Cs2TlCl5 (I4mm) (-0.75% uniaxial strain along [110]) was studied in DFT (PBEsol), where its hole mass (harmonic mean over directions) equals 2.007 m_e, its energy relative to the unstrained cell equals 0.102 meV/atom and its uniaxial stress, positive in tension equals -0.075 GPa.

PbHfSiO5 (C2/c) was studied in TASK, where its hole mass (harmonic mean over directions) equals 1.293 m_e.

Within r2SCAN+D3(BJ), C18H10Cl2O2S2 (P-1) (-3.6% uniaxial strain along [100], other dimensions held) (remark: doubtful) is found to have a hole mass (harmonic mean over directions) of 7.127 m_e.

BaPbSn₂O₆ (Amm2, #38) was studied in DFT (PBEsol), where its hole mass (harmonic mean over directions) equals 1.332 m_e.

ordered In₀.₁Ga₀.₁Al₀.₈As₀.₄P₀.₆ (Pm, #6) was studied in WC, where its hole mass (harmonic mean over directions) equals 0.271 m_e.

Within r2SCAN meta-GGA, Cu₂MnTiS₄ (Fmm2, #42) (remark: doubtful) is found to have a hole mass (harmonic mean over directions) of 1.232 m_e.

thortveitite-type Sc₂Ge₂O₇ was studied in DFT (PBEsol) (remark: doubtful), where its hole mass (harmonic mean over directions) equals 2.453 m_e.

MgTl₂HfTe₄ (P4/nbm, #125) was studied in SCAN, where its hole mass (harmonic mean over directions) equals 0.698 m_e.